{"formula": "dissociative electron ionisation of an isolated InCl2(OCH2CF3) molecule giving neutral InCl(OCH2CF3), Cl⁺ and 2 outgoing electrons", "xc": "PBE0-D3(BJ)//ωB97X-D3(BJ)", "remark": "not checked against measurements", "thermochemical threshold energy at 0 K [eV]": 16.64}
{"formula": "MoNi3", "sg": "Pmmn", "case": "(101) top surface, current along [010], single crystal with fully diffuse surfaces, with the a axis shorter than b", "xc": "r²SCAN + a Boltzmann size-effect model", "remark": "not checked against measurements; its bulk resistivity comes from a calculation that missed its lab check", "square-wire resistivity at 295 K (5 nm wide) [μΩ cm]": 16.1, "square-wire resistivity at 295 K (10 nm wide) [μΩ cm]": 13.0, "square-wire resistivity at 295 K (20 nm wide) [μΩ cm]": 11.5}